We ran r2SCAN on a (100)-oriented CaLi2GeSe4 surface (space group No. 121) and found that its ionization potential (IP) is 6.44 eV.
When orthorhombic ZnSiN2 (space group Pna21) is calculated with HSE06, the calculated min. direct gap is 5.16 eV, the D_calc is 4.90 g/cm^3 and the decomposition energy (negative if stable) is -184 meV atom⁻¹.